{"formula": "SrCa2As2", "sg": "P-3m1", "case": "Bi substituting for Ca, 1 in 12", "xc": "r2SCAN+D3(BJ)-ATM", "energy of substitution [eV]": 2.76}
{"formula": "SrPdP", "sg": "No. 194", "case": "(11-20) surface, 10.2 Å thick film", "xc": "TM", "work function φ [eV]": 3.58}
{"formula": "SrZn2Al6", "sg": "No. 123", "case": "neutral vacant strontium site, 36-atom simulation cell, with respect to the elemental phases", "xc": "r2SCAN", "E_form [eV]": 2.56}
{"formula": "Ba3Cu2O6", "sg": "No. 139", "case": "(101) surface, 11.5 Å thick film", "xc": "MACE-MPA-0 (machine-learned potential)", "specific surface energy [J/m^2]": 0.70}
{"formula": "Nb3Co8Al", "sg": "P3m1", "case": "neutral Nb vacancy (next to 1 Al, 12 Co and 3 Nb), 36-atom cell, from the pure elements", "xc": "PET-OMat-S (machine-learned potential)", "E_form [eV]": 2.92}
{"formula": "MnCu4In", "sg": "P63mc", "case": "(10-10) surface, 4.2 Å film", "xc": "HSE06", "DOS near EF (about ±0.2 eV) [states/eV per atom]": 0.388, "degree of spin polarisation around EF [%]": -3.89}
{"formula": "TaCo3", "sg": "No. 139", "case": "substitutional niobium impurity at the tantalum site, sublattice concentration 1/8", "xc": "r2SCAN", "DOS near EF (about ±0.4 eV) [states/eV per atom]": 0.870, "degree of spin polarisation around EF [%]": -64.66, "total magnetic moment per cell [μB]": 23.16, "largest on-site spin moment [μB]": 1.265}
{"formula": "Y3Al", "sg": "Pm-3m", "case": "(111) surface, 8.2 Å film", "xc": "LDA", "DOS near EF (about ±0.2 eV) [states/eV per atom]": 1.402}
{"formula": "BaSrCd2Hg2", "sg": "No. 44", "xc": "r2SCAN", "mean interatomic distance between cadmium and its 6 nearest neighbouring atoms [Å]": 3.101}
{"formula": "CaMgAgGa", "sg": "No. 216", "case": "substitutional gold impurity at the silver site, sublattice concentration 1/8", "xc": "PBEsol", "energy of substitution [eV]": -0.77}
{"formula": "MnIr2Al4", "sg": "No. 166", "case": "(0001) surface, 6.7 Å thick film", "xc": "rev-vdW-DF2", "DOS near EF (about ±0.2 eV) [states/eV per atom]": 0.663, "degree of spin polarisation around EF [%]": -47.68, "largest on-site spin moment [μB]": 3.016}
{"formula": "TaTi2O6", "sg": "No. 136", "xc": "SevenNet-l3i5 (machine-learned potential)", "VRH shear modulus G [GPa]": 90.31, "aggregate Young's modulus Y (VRH) [GPa]": 237.0, "elastic stiffness c11 [GPa]": 263.8, "elastic stiffness c12 [GPa]": 183.1, "elastic stiffness c13 [GPa]": 151.9, "elastic stiffness c33 [GPa]": 409.4}
{"formula": "MgCoO3", "sg": "No. 148", "xc": "PBEsol+SOC", "net spin moment [Bohr magnetons per atom]": 0.20}
{"formula": "BiSbSSe2", "sg": "No. 6", "xc": "r2SCAN+D3(BJ)+SOC", "atomic volume [Å³/atom]": 27.0}
{"formula": "cubic BP", "case": "substitutional iron impurity at the boron site, sublattice concentration 1/27", "xc": "r2SCAN", "total magnetic moment per cell [μB]": 0.999, "largest on-site spin moment [μB]": 0.948}
{"formula": "CoCuSn2", "sg": "No. 187", "xc": "HSE12s", "DOS near EF (about ±0.2 eV) [states/eV per atom]": 0.439}
{"formula": "Y4Au6SiGe", "sg": "No. 42", "xc": "PET-OMat-S (machine-learned potential)", "atomic volume [Å³/atom]": 21.2}
{"formula": "Zr3Ti5N8", "sg": "No. 22", "case": "substitutional boron impurity at the nitrogen site (site 2 of 5), sublattice concentration 1/16", "xc": "TM", "remark": "doubtful: it includes the strain energy of another functional's geometry", "energy of substitution [eV]": 2.45}
{"formula": "CaCu3Se3", "sg": "R-3", "case": "Mg substituting for Ca, 1 in 4", "xc": "r2SCAN", "DOS near EF (about ±0.4 eV) [states/eV per atom]": 0.611}
{"formula": "Mg3ScAlSiO8", "sg": "Cm", "xc": "HSE06", "energy relative to the composition-weighted average of Mg3Sc2SiO8 and Mg3Al2SiO8 in their Cm forms [meV atom⁻¹]": 26.96}
{"formula": "LiScTi2O6", "sg": "R3", "xc": "GW (G₀W₀@r2SCAN)", "computed largest eigenvalue gap in the neighborhood of the Fermi level [eV]": 5.192, "computed E_LUMO − E_HOMO [eV]": 5.192}
{"formula": "Heusler MnFe2Al", "sg": "No. 225", "case": "substitutional lead impurity at the aluminum site, sublattice concentration 1/8", "xc": "PBEsol", "remark": "not the ground state", "DOS near EF (about ±0.4 eV) [states/eV per atom]": 0.878, "degree of spin polarisation around EF [%]": 72.20, "total magnetic moment per cell [μB]": 17.08, "largest on-site spin moment [μB]": 2.331}
{"formula": "AgIn", "sg": "No. 191", "case": "substitutional lithium impurity at the silver site, sublattice concentration 1/18", "xc": "r2SCAN", "energy of substitution [eV]": -0.59}
{"formula": "Rb2Ag2CdHgSe4", "sg": "C222", "xc": "HSE06", "Debye temperature (elastic) [K]": 142.1}
{"formula": "PtSbSe", "sg": "No. 156", "case": "(11-20) surface, 11.7 Å thick film", "xc": "BEEF-vdW", "work function φ [eV]": 5.13}
{"formula": "In2Al3PSb4", "sg": "No. 44", "case": "substitutional arsenic impurity at the antimony site (site 2 of 4), sublattice concentration 1/20", "xc": "optB88-vdW", "computed largest eigenvalue gap in the neighborhood of the Fermi level [eV]": 0.291, "computed E_LUMO − E_HOMO [eV]": 0.291}
{"formula": "Hf2CBi", "sg": "No. 194", "case": "(11-20) surface, 3.4 Å thick film", "xc": "HSE06", "remark": "doubtful: it includes the strain energy of another functional's geometry", "specific surface energy [J/m^2]": 1.30}
{"formula": "Pt8Au", "sg": "No. 139", "case": "neutral interstitial oxygen, 27 atoms/cell", "xc": "PBEsol", "DOS near EF (about ±0.4 eV) [states/eV per atom]": 1.319}
{"formula": "Y6Au4AlGa", "sg": "No. 139", "xc": "PET-MAD-S 1.6 (machine-learned potential)", "atomic volume [Å³/atom]": 23.2}
{"formula": "MoSeTe", "sg": "No. 164", "case": "neutral tellurium on the selenium site (site 1 of 2), 36-atom simulation cell, with respect to the elemental phases", "xc": "HSE06", "remark": "doubtful: it includes the strain energy of another functional's geometry", "E_form [eV]": 0.53}
{"formula": "BaSrTiSe4", "sg": "No. 11", "case": "substitutional niobium impurity at the titanium site, sublattice concentration 1/4", "xc": "PBEsol", "total magnetic moment per cell [μB]": 1, "largest on-site spin moment [μB]": 0.414}
{"formula": "LiO", "sg": "P42/mnm", "case": "neutral H interstitial, 32-atom cell", "xc": "r2SCAN", "remark": "doubtful", "total magnetic moment per cell [μB]": 0.153, "largest on-site spin moment [μB]": 0.162}